Simulation summary

Calculations on orthorhombic BaVS3 with HSE06 yield a magnetic moment of 0.2 μB per atom.

Calculations on Ba2RuMgN (P4/mmm) with SevenNet-0 (machine-learned potential) yield a formation energy of -0.1 eV per atom.